DFT results

Crystal & System & Method & Remark & Result \\
\hline
EI fragmentation MoOCl(NH₂) + e⁻ → [NH₂]⁺ + MoOCl + 2e⁻ (gas phase) & - & B2GP-PLYP-D3(BJ)//ωB97X-D3(BJ) & not checked against measurements; a ground state's spin is unsure & thermochemical threshold at 0 K 14.82 eV \\
gaseous SnClI2 & name: chlorodiiodotin & PBE0-D3(BJ)//ωB97X-D3(BJ) & not checked against measurements; probably a little low, as the bonds to iodine come out too short & EA_v 3.12 eV; vertical detachment energy of the anion 4.04 eV \\